DFT results

HSE run on zinc-blende CdTe [F-43m], interstitial H finished: r_min(H–Te), charge state q = +1 = 1.67 Å, r_min(H–Cd), charge state q = -1 = 1.96 Å